Simulation summary

At the r²SCAN+rVV10 level, one Ne atom in AlN in non-crystalline form (at one cell's bottleneck, in a ring of 4 Al and 4 N atoms, centred 1.66 Å from the nearest atom of the undisturbed glass, closest contact Ne to Al 2.02 Å, at the transition state) (remark: a learned potential made the glass; bonds of the glass change) shows a net atomic charge on Ne (Bader) of -0.13 e, a largest shift in position of a host atom of 1.09 angstrom and a distortion energy of the glass matrix of 1.41 eV.